First-principles data

## tetragonal GeO2 (101)/rhombohedral Ga2O3 (10-11) stack
r²SCAN+rVV10 results
ideal work of separation: 1.48 J/m²
shortest distance across the interface: 1.84 Å
interfacial dipole shift: -0.143 eV

## ZnOsHf2 (P2_1/m)
r2SCAN results
V/N: 18.0 Å³ per atom